According to r²SCAN, F<sub>i</sub> diffusion in hafnium nitride (space group Fm-3m) (rate-limiting transition state for 3D diffusion, F with 2 Hf and 2 N neighbors) has a shortest F-Hf distance of 1.94 Å, a shortest F-N distance of 2.09 Å, a distance of F from the nearest ideal N site of 1.59 Å and a length of F's hop of 2.26 Å.